Simulation summary

diamond cubic silicon, vacancy adjacent to a substitutional Zn impurity (v(Si)–Zn(Si)), charge -1, spin 1/2, about Cs symmetry, nucleus: Si with 4 Si at 2.35 to 2.36 Å, 3.98 Å from the atom with the most spin, mean of 2 alike by DD-PBE0 on HSE06 geometries => net spin on the atom (in its Voronoi cell) 0.020 electrons